According to DFT (r2SCAN), VSiO$_3$ [C2/c, No. 15] has a density of 4.05 g/cm³, an energy above competing phases of 35 meV/atom and a cohesive energy of 6.28 eV/atom.
At the DFT (r2SCAN) level, Ag$_3$SbS$_4$ (110) [I$\bar{4}$2m, No. 121] shows a surface energy of 0.3 J/m².
According to r²SCAN+rVV10, Sc$_3$Ni$_2$Ir [P4/mmm, No. 123] has a shear modulus of 62 GPa and a Young's modulus of 161 GPa.
According to DFT (r2SCAN), MgIrSi [Pnma, No. 62] has a density of 8.81 g/cm³, an energy above competing phases of -72 meV/atom, a cohesive energy of 5.26 eV/atom and a states at Fermi level of 0.35 per eV per atom.
According to HSE06 with spin-orbit coupling, Bi$_3$OTe$_3$ [P6$_3$/m, No. 176] has a theoretical band gap of 0.0 eV.
According to r²SCAN+rVV10, LiSc$_3$Pt$_4$ (001) [P4/mmm, No. 123] has a surface energy of 1.5 J/m².
According to G0W0 from r²SCAN, zinc-blende MgS has a theoretical least direct gap by G0W0 with spin-orbit coupling of 5.55 eV and a theoretical excess of the least direct gap over the band gap by G0W0 with spin-orbit coupling of 0.00 eV.
At the hybrid DFT (HSE06) level, AgZn$_2$InTe$_4$ [I$\bar{4}$2m, No. 121] shows a theoretical band gap of 1.5 eV.
At the the study of adsorption in BEEF-vdW (on RPBE's structures) level, C40 VSi$_2$ (0001) [P6$_4$22, No. 181] (slab: large) shows a spread of the adsorption energy of CH3 over BEEF-vdW's ensemble of 0.13 eV.
According to DFT (r2SCAN), ScZr$_3$Sb$_2$ [P4/nmm, No. 129] has a formation energy of -0.8 eV per atom.
According to DFT (r2SCAN), the (001) surface of Sr3Si2As4 [C2/c] has an ionization energy of 4.3 eV.
At the r²SCAN+U+rVV10 level, Cu$_2$VO$_3$(PO$_4$) [Cm, No. 8] shows a density of 4.34 g/cm³ and an energy above competing phases of 27 meV/atom.
At the hybrid DFT (HSE06) level, AgCu$_7$Sb$_8$F$_{48}$ [Fm$\bar{3}$m, No. 225] shows a theoretical band gap of 0.7 eV.
At the DFT (r2SCAN) level, MgZn$_4$S$_5$ [Cmc2$_1$, No. 36] shows a density of 3.67 g/cm³, an energy above competing phases of 12 meV/atom and a cohesive energy of 3.33 eV/atom.
At the DFT (r2SCAN) level, a neutral Al vacancy defect in AlTi$_4$N$_3$ MAX phase shows a change of the net moment by a vacancy of 0.00 μB.
According to DFT (r2SCAN), Mn$_2$AgZn$_9$ [P4/mmm, No. 123] has a density of 7.85 g/cm³, an energy above competing phases of 15 meV/atom, a cohesive energy of 1.95 eV/atom and a states at Fermi level of 0.29 per eV per atom.